Simulation summary

| Crystal | Theory | Remark | Theoretical Tauc gap energy ET [eV] |
|---|---|---|---|
| amorphous Ge21S62Te17 | r2SCAN with HSE06's shift | a learned potential made the glass; this method failed a lab check: Tauc gap, between like materials | 1.57 |